Simulation summary

With r²SCAN, we obtain for Y3Ni4Ga4 in Immm, orthorhombic a mean ε2 of the transitions between bands from 800 to 2500 nm of 42.8, a mean absorption of a small sphere in water from 700 to 1350 nm of 5.6 μm² per μm³ and a mean absorption of a small sphere in water from 400 to 700 nm of 25.6 μm² per μm³.
With r²SCAN, we obtain for BaNi2Si2 in Cmcm, orthorhombic a mean ε2 of the transitions between bands from 800 to 2500 nm of 18.8, a mean absorption of a small sphere in water from 700 to 1350 nm of 7.3 μm² per μm³ and a mean absorption of a small sphere in water from 400 to 700 nm of 21.5 μm² per μm³.
Calculations on NbCuGe in Pnma, orthorhombic with r²SCAN yield a mean ε2 of the transitions between bands from 800 to 2500 nm of 38.7, a mean absorption of a small sphere in water from 700 to 1350 nm of 5.03 μm² per μm³ and a mean absorption of a small sphere in water from 400 to 700 nm of 12.3 μm² per μm³.
With r²SCAN, we obtain for Sr2RhGa in R3m, rhombohedral a mean ε2 of the transitions between bands from 800 to 2500 nm of 21.8, a mean absorption of a small sphere in water from 700 to 1350 nm of 11.7 μm² per μm³ and a mean absorption of a small sphere in water from 400 to 700 nm of 30.3 μm² per μm³.
Calculations on La2Te in I4/mmm, tetragonal with r²SCAN yield a mean ε2 of the transitions between bands from 800 to 2500 nm of 34.3, a mean absorption of a small sphere in water from 700 to 1350 nm of 5.5 μm² per μm³ and a mean absorption of a small sphere in water from 400 to 700 nm of 32.4 μm² per μm³.
With r²SCAN, we obtain for PuRh2Si2 in I4/mmm, tetragonal a mean ε2 of the transitions between bands from 800 to 2500 nm of 40.4, a mean absorption of a small sphere in water from 700 to 1350 nm of 4.0 μm² per μm³ and a mean absorption of a small sphere in water from 400 to 700 nm of 17.0 μm² per μm³.
With r²SCAN, we obtain for Bi2CoO6 in P321, trigonal a mean ε2 of the transitions between bands from 800 to 2500 nm of 8.8, a mean absorption of a small sphere in water from 700 to 1350 nm of 8.5 μm² per μm³ and a mean absorption of a small sphere in water from 400 to 700 nm of 15.1 μm² per μm³.
Calculations on Zr3Mn4Ge4 in Immm with r²SCAN yield a mean ε2 of the transitions between bands from 800 to 2500 nm of 33.3, a mean absorption of a small sphere in water from 700 to 1350 nm of 5.0 μm² per μm³ and a mean absorption of a small sphere in water from 400 to 700 nm of 13.3 μm² per μm³.
With r²SCAN, we obtain for ScMgMo in P4/nmm a mean ε2 of the transitions between bands from 800 to 2500 nm of 48.0, a mean absorption of a small sphere in water from 700 to 1350 nm of 4.4 μm² per μm³ and a mean absorption of a small sphere in water from 400 to 700 nm of 13.9 μm² per μm³.
With r²SCAN, we obtain for SrCuGe3 in I4mm, tetragonal a mean ε2 of the transitions between bands from 800 to 2500 nm of 31.6, a mean absorption of a small sphere in water from 700 to 1350 nm of 3.5 μm² per μm³ and a mean absorption of a small sphere in water from 400 to 700 nm of 12.5 μm² per μm³.
Calculations on Ti5VCo4 in P4/mmm, tetragonal with r²SCAN yield a mean ε2 of the transitions between bands from 800 to 2500 nm of 30.0, a mean absorption of a small sphere in water from 700 to 1350 nm of 5.4 μm² per μm³ and a mean absorption of a small sphere in water from 400 to 700 nm of 8.7 μm² per μm³.
With r²SCAN, we obtain for La5Ni2Al3 in Cmcm, orthorhombic a mean ε2 of the transitions between bands from 800 to 2500 nm of 42.7, a mean absorption of a small sphere in water from 700 to 1350 nm of 4.9 μm² per μm³ and a mean absorption of a small sphere in water from 400 to 700 nm of 16.9 μm² per μm³.
With r²SCAN, we obtain for La3Cu2Sn3 in Cmcm a mean ε2 of the transitions between bands from 800 to 2500 nm of 25.3, a mean absorption of a small sphere in water from 700 to 1350 nm of 5.0 μm² per μm³ and a mean absorption of a small sphere in water from 400 to 700 nm of 14.2 μm² per μm³.
Calculations on CaRh6As4 in P-6m2, hexagonal with r²SCAN yield a mean ε2 of the transitions between bands from 800 to 2500 nm of 26.3, a mean absorption of a small sphere in water from 700 to 1350 nm of 4.9 μm² per μm³ and a mean absorption of a small sphere in water from 400 to 700 nm of 13.0 μm² per μm³.
With r²SCAN, we obtain for ScZr3 in P63/mmc a mean ε2 of the transitions between bands from 800 to 2500 nm of 42.9, a mean absorption of a small sphere in water from 700 to 1350 nm of 4.3 μm² per μm³ and a mean absorption of a small sphere in water from 400 to 700 nm of 12.5 μm² per μm³.
Calculations on Ti3Si2 in P4/mbm, tetragonal with r²SCAN yield a mean ε2 of the transitions between bands from 800 to 2500 nm of 29.5, a mean absorption of a small sphere in water from 700 to 1350 nm of 5.6 μm² per μm³ and a mean absorption of a small sphere in water from 400 to 700 nm of 14.2 μm² per μm³.
Calculations on ScAuAl2 in Cmcm with r²SCAN yield a mean ε2 of the transitions between bands from 800 to 2500 nm of 27.0, a mean absorption of a small sphere in water from 700 to 1350 nm of 4.0 μm² per μm³ and a mean absorption of a small sphere in water from 400 to 700 nm of 13.4 μm² per μm³.
Calculations on LiCa2Ga3 in Cm with r²SCAN yield a mean ε2 of the transitions between bands from 800 to 2500 nm of 20.5, a mean absorption of a small sphere in water from 700 to 1350 nm of 5.4 μm² per μm³ and a mean absorption of a small sphere in water from 400 to 700 nm of 16.4 μm² per μm³.
Calculations on La10C4I15 in P-1, triclinic with r²SCAN+rVV10 yield a mean ε2 of the transitions between bands from 800 to 2500 nm of 4.6, a mean absorption of a small sphere in water from 700 to 1350 nm of 5.7 μm² per μm³ and a mean absorption of a small sphere in water from 400 to 700 nm of 10.9 μm² per μm³.
With r²SCAN, we obtain for MgPd8 in I4/mmm, tetragonal a mean ε2 of the transitions between bands from 800 to 2500 nm of 43.5, a mean absorption of a small sphere in water from 700 to 1350 nm of 3.5 μm² per μm³ and a mean absorption of a small sphere in water from 400 to 700 nm of 17.4 μm² per μm³.
Calculations on Fe4Co5 in I4/mmm, tetragonal with r²SCAN yield a mean ε2 of the transitions between bands from 800 to 2500 nm of 18.9, a mean absorption of a small sphere in water from 700 to 1350 nm of 6.0 μm² per μm³ and a mean absorption of a small sphere in water from 400 to 700 nm of 14.7 μm² per μm³.
Calculations on ScZrRhSi2 in C2/m, monoclinic with r²SCAN yield a mean ε2 of the transitions between bands from 800 to 2500 nm of 28.5, a mean absorption of a small sphere in water from 700 to 1350 nm of 5.6 μm² per μm³ and a mean absorption of a small sphere in water from 400 to 700 nm of 13.8 μm² per μm³.
With r²SCAN, we obtain for CrB-type ScSi a mean ε2 of the transitions between bands from 800 to 2500 nm of 19.2, a mean absorption of a small sphere in water from 700 to 1350 nm of 7.7 μm² per μm³ and a mean absorption of a small sphere in water from 400 to 700 nm of 12.8 μm² per μm³.
Calculations on L12 ScAl3 with r²SCAN yield a mean ε2 of the transitions between bands from 800 to 2500 nm of 12.1, a mean absorption of a small sphere in water from 700 to 1350 nm of 5.1 μm² per μm³ and a mean absorption of a small sphere in water from 400 to 700 nm of 9.6 μm² per μm³.
Calculations on Ir7Pt in R-3m, rhombohedral with r²SCAN+rVV10 yield a mean ε2 of the transitions between bands from 800 to 2500 nm of 66.3, a mean absorption of a small sphere in water from 700 to 1350 nm of 1.7 μm² per μm³ and a mean absorption of a small sphere in water from 400 to 700 nm of 7.3 μm² per μm³.
With r²SCAN+D4, we obtain for Sb8S3 in R-3m, rhombohedral a mean ε2 of the transitions between bands from 800 to 2500 nm of 18.2.
Calculations on Ti6SnSb in Pm-3, cubic with r²SCAN yield a mean ε2 of the transitions between bands from 800 to 2500 nm of 37.2, a mean absorption of a small sphere in water from 700 to 1350 nm of 4.6 μm² per μm³ and a mean absorption of a small sphere in water from 400 to 700 nm of 16.1 μm² per μm³.
Calculations on La3Ni2Ga3 in C2/m, monoclinic with r²SCAN yield a mean ε2 of the transitions between bands from 800 to 2500 nm of 41.9, a mean absorption of a small sphere in water from 700 to 1350 nm of 4.8 μm² per μm³ and a mean absorption of a small sphere in water from 400 to 700 nm of 16.2 μm² per μm³.
Calculations on DyAl2Ge2 in P-3m1, trigonal with r²SCAN yield a mean ε2 of the transitions between bands from 800 to 2500 nm of 16.2, a mean absorption of a small sphere in water from 700 to 1350 nm of 7.5 μm² per μm³ and a mean absorption of a small sphere in water from 400 to 700 nm of 11.5 μm² per μm³.
Calculations on Pd4Se in P-421c with r²SCAN yield a mean ε2 of the transitions between bands from 800 to 2500 nm of 42.9, a mean absorption of a small sphere in water from 700 to 1350 nm of 5.5 μm² per μm³ and a mean absorption of a small sphere in water from 400 to 700 nm of 17.1 μm² per μm³.
With r²SCAN, we obtain for Heusler Ni2HfAl a mean ε2 of the transitions between bands from 800 to 2500 nm of 27.8, a mean absorption of a small sphere in water from 700 to 1350 nm of 9.6 μm² per μm³ and a mean absorption of a small sphere in water from 400 to 700 nm of 14.5 μm² per μm³.
Calculations on Fe5Co2 in R-3m, rhombohedral with r²SCAN yield a mean ε2 of the transitions between bands from 800 to 2500 nm of 26.2, a mean absorption of a small sphere in water from 700 to 1350 nm of 5.6 μm² per μm³ and a mean absorption of a small sphere in water from 400 to 700 nm of 14.0 μm² per μm³.